Ca1 In2 P2 [P63/mmc, No. 194], (11-20) face, 8.0 Å film | PW91 (remark: doubtful: it includes the strain energy of another functional's geometry) | specific surface energy 0.8 J/m2
KHgSb [P63/mmc], (11-20) surface, 4.8 Å film | PBEsol | specific surface energy 0.4 J/m2
As1 Mo2 P1 [Pmn21, No. 31], (100) face, 9.8 Å film | PBEsol | specific surface energy 2.0 J/m2
B20 NiSi [P213], (001) surface, 8.9 Å film | PBEsol | specific surface energy 1.1 J/m2